Computed values

When the Sc-Zr-Co compound ScZrCo₂ (space group Fm-3m) is calculated with DFT (PBEsol), the atomic volume is 15 Å^3/atom. We ran HISS+SOC on the (100) surface plane of TaNb₂C₃ (tantalum niobium carbide) (space group P4/nmm) (slab thickness = 6.3 Å) (remark: doubtful: it includes the strain energy of another functional's geometry) and found that its surface energy σ is 3.6 J m⁻². We ran sX-LDA on Cd₂ZnSeTe₂ (space group Cmc2₁) and found that its calculated bandgap is 1.4 eV. When the (10-10) surface plane of CaLa₂Te₃ (calcium lanthanum telluride) (space group P-3m1) (slab thickness = 3.9 Å) is calculated with r2SCAN+SOC, the density of states within about 0.2 eV of the Fermi energy is 1.112 states/eV per atom. We ran HSE06 hybrid DFT on the (100) surface of Ru5Ir4 (space group I4/mmm) (8.0 Å film) and found that its calculated bandgap is 0.0 eV. We ran HSE06 hybrid DFT on a neutral K antisite on the Rb site (next to 4 Bi, 1 Cs, 3 K and 3 Rb) in Bi2 Cs1 K2 Rb3 (space group P3m1, no. 156) (32-atom cell) and found that its calculated widest DOS gap near the Fermi level E_F is 0.403 eV and its calculated E_gap (HOMO-LUMO) is 0.403 eV. When a thin (11-20)-oriented layer of In₃Te₂ (indium telluride) (thickness of about 9 Å, with substitution of the outermost In by Sc) is calculated with HSE06 hybrid DFT, the calculated bandgap is 0.7 eV. We ran r2SCAN meta-GGA on ordered MnP₀.₂₅As₀.₇₅ (space group Pm) (remark: doubtful) and found that its total magnetic moment per atom is 1.8 μB/atom. We ran r2SCAN meta-GGA on the (100) surface plane of UVC₂ (uranium vanadium carbide) (space group Pnma) (slab thickness = 5.5 Å) and found that its calculated bandgap is 0.0 eV. When TiNbPt6 (space group P4/mmm) is calculated with mBEEF, the atomic volume is 15 Å^3/atom. We ran PET-MAD-S 1.6 (machine-learned potential) on the Ir-Rh compound Ir₅Rh₃ (space group P4/mmm) and found that its G_VRH is 181.2 GPa, its Young's modulus (Voigt–Reuss–Hill average) is 446.0 GPa, its elastic modulus C11 is 538.0 GPa, its elastic modulus C12 is 117.6 GPa, its elastic modulus C13 is 178.4 GPa and its elastic modulus C33 is 461.4 GPa. We ran DFT-LDA on a Pd_Cu center in BaCuSi (barium copper silicide) (space group P-6m2) (substitution level 1/12) (remark: doubtful: it includes the strain energy of another functional's geometry) and found that its energy of substitution is -1.0 eV.